optB88-vdW//rev-vdW-DF2 gives the reaction Al(Me-amd)(C2H5)* → Al(C2H5)* + Me-amd* on Al/Cu-terminated θ-CuAl2(101) (Me-amd: N,N'-dimethylacetamidinate) (remark: the same calculation in rev-vdW-DF2 missed its lab check; DFT didn't follow the whole path) an activation energy from the adsorbed reactant of 0.72 eV.